First-principles data

Within LDA, a superlattice of alternating rutile TiO2 and SnO2 layers in the (101) orientation (3 and 1 cation planes in turn, stress-free, space group P21/c, the ideal rutile cell's axes) (remark: the same calculation in r2SCAN+rVV10 missed its lab check; the rutile cell can't hold a distortion that may lower it; functionals disagree on whether it's polar; undoped rutile TiO2 comes out much too soft) is found to have a soft-mode frequency along a of 57 cm-1, a soft-mode frequency along b of 108 cm-1, a soft-mode frequency along c of 57 cm-1, a soft-mode share of the ionic permittivity along a of 0.46, a soft-mode share of the ionic permittivity along b of 0.23 and a soft-mode share of the ionic permittivity along c of 0.49.
Within r2SCAN molecular dynamics, the recoil ejection of GeCl from the surface of Si0.5Ge0.5(100)-(2×1) with one H per dimer atom and 4.9 Cl per nm² substituted for H (kick along the outward normal to the group GeCl as a whole, which has 2 Ge-Si and 1 Ge-Ge bonds to the surface and whose Ge lies 2.10 Å below the highest atom, 1.22 nm² cell at 0 K) (remark: not checked against measurements) is found to have an outward kinetic energy left to the GeCl once it has escaped (estimated after a recoil of 7.221 eV) of 0.06 eV and an outward kinetic energy left to the GeCl once it has escaped (estimated after a recoil of 7.618 eV) of 0.56 eV.
Cd on Mg's site in MgO in Fm-3m (charge 0, atom: Mg with 6 O at 2.01 to 2.11 Å, 4.2 Å from the defect) was studied in r2SCAN, where its Bader charge of Mg (ground state) equals 1.67 e and its change in the Bader charge of Mg (from the perfect crystal) equals 0.00 e.
An In atom (bonded to 5 O; 2.44 Å from the defect) at an O vacancy (charge 0; the missing O was bonded to 4 In; nearest metals In at 1.9 Å, In at 1.9 Å, In at 2.3 Å, In at 2.4 Å and In at 3.8 Å) in a-In-Zn-O (cation ratio In:Zn = 5:1) was studied in HSE06 on r2SCAN geometries (remark: such values missed their lab check, which had only other elements; a learned potential made the glass; it may ionize in a larger cell; the sign means little, as η is near 1), where its quadrupole coupling C_Q of ¹¹⁵In equals 344 MHz.
Within transition-state theory with Eckart tunneling on ωB97M-V//ωB97X-D3(BJ), the gas-phase protolysis TiHCpCl2 + H2 → TiH2CpCl + HCl (remark: this method missed its lab check on rates) is found to have a log10 of the reaction probability per collision (100 °C, high-pressure limit) of -25.7, a log10 of the reaction probability per collision (200 °C, high-pressure limit) of -20.9, a log10 of the reaction probability per collision (300 °C, high-pressure limit) of -17.7 and a log10 of the reaction probability per collision (400 °C, high-pressure limit) of -15.5.
Within r2SCAN with semicore states, a Zn atom (bonded to 5 O at 1.98 to 2.18 Å) in a-Ga-Zn-O (cation ratio Ga:Zn = 1:1) (defect-free, quenched sample 6) (remark: such values missed their lab check; a learned potential made the glass; the sign means little, as η is near 1) is found to have a quadrupole coupling C_Q of ⁶⁷Zn of -20.9 MHz.
Within BEEF-vdW on rescaled rev-vdW-DF2 geometries, substitutional Ge at a top-layer Si site of the Si/Ti-terminated Ti5Si3(0001) surface (remark: the same calculation in rev-vdW-DF2 missed its lab check on pure metals; reference state: run without spin, though it may be magnetic) is found to have a segregation energy (from the like site 5.1 Å deep, negative if this site is favored) of -0.45 eV.
Within optB88-vdW on rev-vdW-DF2 geometries, an ordered monolayer of the alkyne C8H6 (R-C≡CH → RCC* + ½ H2, R = phenyl) on bare (111)-oriented nickel surface (remark: not checked against measurements; a small difference, which magnifies errors) is found to have a reaction energy per added molecule (on going from 3.21 to 3.85 per nm², negative if favourable) of -2.4 eV and a reaction energy per added molecule (on going from 3.85 to 4.81 per nm², negative if favourable) of -1.9 eV.